Calculated properties

- hexagonal Al1 Ca1 Ge1 in P-6m2, No. 187: r2SCAN smallest principal value of ħω_p 3.70 eV, planar-surface αs 55 %, plasmonic figure of merit −ε′/ε″ at 250 nm 0.70, reflectance at 250 nm 57 %, T_vis (daylight, 10 nm thick film) 42 %, 250 nm reflectivity contrast between light polarizations 15 points
- cubic Au2 Mg1 Y1 in Fm-3m, No. 225: r2SCAN bandwidth of hyperbolic dispersion 0.00 eV, chroma in the L*a*b* color space 21, color coordinate L* 82, colour coordinate a* 7, b* color value (+ yellow, − blue) 20, smallest principal value of ħω_p 6.66 eV
- trigonal Ag1 H2 Pd2 in P3m1, No. 156: PBEsol intrinsic coherence length ξ0 6206 nm, product λ⟨ω²⟩ of EPC constant and mean square phonon frequency 1423 meV², λL (clean limit) 34 nm, logarithmic average phonon frequency ω_log 17.1 meV
- tetragonal Ga1 Li2 Pt1 in P4_2/mmc, No. 131, non-spin-polarized: r2SCAN crystal density 8.45 g/cm³, E_coh per atom 3.60 eV/atom, electronic DOS g(EF) 0.274 per eV per atom
- A15 Ta3Ge in Pm-3n: r2SCAN calculated energy band gap 0.0 eV; vs expt.: band gap = 0 eV (A15 (Cr3Si type), a metal, no gap)
- celsian (barium aluminosilicate): HSE06 E_f -3.2 eV/atom; vs expt.: BaAl2Si2O8 (phase not stated): formation enthalpy = -4222.1 kJ/mol (298 K)
- tetragonal cesium tetraiodogallate in I-4, No. 82: PBEsol dn_avg/dP 191.28 10⁻³ per GPa, maximum acousto-optic figure of merit M2 for longitudinal waves 857.93 10⁻¹⁵ s³/kg, max. Brillouin FOM (n⁷p²/ρv) 1841.6 10⁻⁹ m² s/kg
- trigonal Ag5 Ga1 O2 in P-3m1, No. 164: r2SCAN E_f -0.7 eV/atom
- CsHf(OH)5 in P-1: at 0 K, the Pockels tensor largest component of the clamped Pockels tensor 0.00 pm/V, maximum ratio of clamped n³r to the dielectric constant in the field direction 0.00 pm/V, constant-strain EO figure of merit n³r in the most favorable direction 0.0 pm/V
- RbTlWO4 in C2/c: r2SCAN (remark: without LO-TO splitting) highest-frequency Γ mode without LO–TO splitting 924 cm-1
- tetragonal Ca1 Rb1 Sb1 in P4/nmm, No. 129, temperature: 300: self-consistent phonons (a learned potential corrected by r²SCAN+rVV10, on DFT's structure as the potential relaxed it when warm) minimum static SCPH frequency in the supercell at 300 K with a machine-learned potential corrected to r2SCAN 20 cm-1, static frequency of the softest cell-doubling mode at 300 K (SCPH, r2SCAN-corrected potential) 20 cm-1, static frequency of the lowest Γ-point optical phonon at 300 K from SCPH with an r2SCAN-corrected potential 48 cm-1, static frequency of the lowest zone-center optical phonon, if polar, at 300 K (SCPH, r2SCAN-corrected potential) 48 cm-1, anharmonicity measure σ at 300 K from SCPH with an r2SCAN+rVV10-corrected potential 0.21, V(300 K) from SCPH with an ML potential corrected to r²SCAN 41.05 A^3/atom
- chalcopyrite zinc germanium arsenide: r2SCAN high-frequency dielectric constant 13.30
- cubic zirconium diselenide in Fd-3m, No. 227: r²SCAN with independent particles and r²SCAN's gap, where absorption reaches 1 per μm E(α = 1 μm⁻¹) 0.55 eV
- monoclinic sodium trifluoroberyllate in Cc, No. 9: r²SCAN+rVV10 static dielectric constant ε0 5
- triclinic F23 Hg6 Na3 Sn4 in P1, No. 1: r²SCAN with independent particles and HSE06's gap, at long wavelengths zero-frequency birefringence at the independent-particle level 0.440, independent-particle refractive index in the long-wavelength limit 1.79
- tetragonal Cd5 I2 Se4 in P-4m2, No. 115: r2SCAN maximum eigenvalue of the hole effective-mass tensor 2.39 m_e, separation ΔE between the top valence band and the next lower band at the hole band edge 0.00 eV, smallest vertical gap to the next band up among states near the conduction band edge 1.06 eV, smallest energy separation to the next band among states near the valence band maximum 0.00 eV, mean in-plane me* (r²SCAN) 0.16 m_e
- CsCl-type ScRu: r2SCAN magnetic moment 0.0 μ_B/atom
- orthorhombic Ag1 Bi2 K4 Sn1 in Pma2, No. 28: r²SCAN+rVV10 E_f -0.4 eV/atom
- orthorhombic N1 O1 P1 Th2 in Amm2, No. 38: r2SCAN effective mass of electrons 0.52 m_e
- tetragonal Au1 K1 Na4 in P4/mmm, No. 123: r2SCAN magnetic moment 0.0 μ_B/atom
- Tl3VS4 in I-43m: HSE06 calculated minimum direct band gap 2.73 eV; vs expt.: band gap = 1.76 eV (cubic, photoconductivity)
- orthorhombic Ni3 P3 Ta2 in Amm2, No. 38: PBEsol average volume per atom 13 A^3/atom
- trigonal Mo2 S2 Se4 W1 in P3m1, No. 156: r²SCAN+D4 (remark: or more) largest principal value of the conduction-band effective mass tensor 50 m_e, maximum eigenvalue of the hole effective-mass tensor 50 m_e
- cubic Al1 Ir2 Mg1 in Fm-3m, No. 225: r2SCAN average volume per atom 14 A^3/atom